{"compound": "zinc-blende BSb", "method": "WC", "mean electron effective mass [m_e]": 0.31}